Computed values

InGaAl2P4 [R3m] | HSE06 | calculated minimum direct energy gap: 2.220 eV
3R-YCuO2, sheared by +4.5% between the [11-20] and [1-100] axes | PBEsol | calculated minimum direct energy gap: 2.645 eV
PtSiS [Pca2_1] | SCAN | calculated minimum direct energy gap: 2.085 eV
Na3Li3TePo2 [Imm2] | HISS+SOC | calculated minimum direct energy gap: 2.124 eV
LaTe2 [C2/m], +1.5% uniaxial deformation along [100], cell otherwise fixed | HSE06 | calculated minimum direct energy gap: 1.507 eV
Zn2SnSiBiAs3 [P1] | HSE06 | calculated minimum direct energy gap: 0.650 eV
Ca2AuAs [Fm-3m] | RS-DDH | calculated minimum direct energy gap: 0.294 eV
TiSnS4 [P-3m1] | SOGGA11-X | calculated minimum direct energy gap: 3.036 eV